Computed values

compound; system; theory; remark; zero-point correction to the reaction energy [eV]
otherwise clean Si(001)-2×1 with rebonded SB steps; "reaction SiH2Cl* → SiH2* + Cl* (decomposition of an adsorbed fragment; the group's Cl moves to a surface Si atom that is three or more bonds from its site, and its Si atom bonds to a surface Si atom that is bonded to its site) at two neighbouring rebonded atoms at a step's foot (Si-SiH2Cl and Si-Cl), 4.73 nm² cell"; r2SCAN+rVV10; "a bare dimer is flat rather than buckled in some state; the steps were kept buckled, though a level form with spins is lower in some methods"; 0.00